compound  symmetry  method  result
Sc2MgCu3  P-3m1  DFT (r2SCAN)  Bader volume averaged over Sc sites 11.4 Å³; Bader volume averaged over Mg sites 6.0 Å³; Bader volume averaged over Cu sites 23.1 Å³
Zr₄ON₃F₅  P2₁/c, monoclinic  DFT (r2SCAN)  Bader volume averaged over Zr sites 10.3 Å³; Bader volume averaged over O sites 12.2 Å³; Bader volume averaged over N sites 12.9 Å³; Bader volume averaged over F sites 11.4 Å³
Bi₃AuSe₂  P-3m1, trigonal  r²SCAN+rVV10  Bader volume averaged over Bi sites 26.1 Å³; Bader volume averaged over Au sites 25.4 Å³; Bader volume averaged over Se sites 31.4 Å³
Y8Al3Ge9  C2/m  DFT (r2SCAN)  Bader volume averaged over Y sites 16.6 Å³; Bader volume averaged over Al sites 17.2 Å³; Bader volume averaged over Ge sites 27.2 Å³
RbTeS3  P-1  r²SCAN+rVV10  Bader volume averaged over Rb sites 27.5 Å³; Bader volume averaged over Te sites 23.7 Å³; Bader volume averaged over S sites 31.6 Å³
YZnInS₃  Cmcm, orthorhombic  DFT (r2SCAN)  Bader volume averaged over Y sites 14.3 Å³; Bader volume averaged over Zn sites 12.5 Å³; Bader volume averaged over In sites 29.4 Å³; Bader volume averaged over S sites 30.3 Å³
Rh2NiGe  Fmmm  DFT (r2SCAN)  Bader volume averaged over Rh sites 14.8 Å³; Bader volume averaged over Ni sites 10.4 Å³; Bader volume averaged over Ge sites 11.9 Å³
RbLiPdCl₆  P312, trigonal  r²SCAN+rVV10  Bader volume averaged over Rb sites 28.4 Å³; Bader volume averaged over Li sites 3.5 Å³; Bader volume averaged over Pd sites 12.6 Å³; Bader volume averaged over Cl sites 30.3 Å³
C₂₀H₁₂N₂O₂  P-1, triclinic  r²SCAN+rVV10  Bader volume averaged over C sites 9.6 Å³; Bader volume averaged over H sites 5.9 Å³; Bader volume averaged over O sites 16.6 Å³; Bader volume averaged over N sites 12.7 Å³
ErAsSe  Pnma  DFT (r2SCAN)  Bader volume averaged over Er sites 15.0 Å³; Bader volume averaged over As sites 22.8 Å³; Bader volume averaged over Se sites 27.4 Å³
Cu7Ag  Cmmm  DFT (r2SCAN)  Bader volume averaged over Cu sites 11.7 Å³; Bader volume averaged over Ag sites 15.4 Å³
Li₄ScNp₃S₈  R-3m, rhombohedral  DFT (r2SCAN)  Bader volume averaged over Li sites 4.0 Å³; Bader volume averaged over Sc sites 10.6 Å³; Bader volume averaged over Np sites 20.3 Å³; Bader volume averaged over S sites 30.6 Å³
PdBr₃  C2/c, monoclinic  r²SCAN+rVV10  Bader volume averaged over Pd sites 15.2 Å³; Bader volume averaged over Br sites 29.6 Å³
Cu₃MnGa₂Se₆  Fdd2, orthorhombic  DFT (r2SCAN)  Bader volume averaged over Cu sites 15.0 Å³; Bader volume averaged over Mn sites 14.7 Å³; Bader volume averaged over Ga sites 14.8 Å³; Bader volume averaged over Se sites 29.1 Å³
Mg3ZrCu4  R-3m  DFT (r2SCAN)  Bader volume averaged over Mg sites 5.9 Å³; Bader volume averaged over Zr sites 15.2 Å³; Bader volume averaged over Cu sites 23.3 Å³
YB  Cmcm, orthorhombic  r²SCAN+rVV10  Bader volume averaged over Y sites 21.2 Å³; Bader volume averaged over B sites 15.3 Å³